We ran r2SCAN on a free-standing 2D crystal of SnS<sub>2</sub> (stannic sulfide) and found that its mean distance to the nearest neighbour is 2.573 Å, its height between the outermost atoms is 2.925 Å, its lattice constant a is 3.667 Å and its mean distance from the Sn site to its 6 nearest neighbours is 2.573 Å.

When LaIr3Si2 (P6/mmm) (on the lattice of LaIr3Ge2) is calculated with r²SCAN+rVV10, the theoretical band gap is 0.0 eV.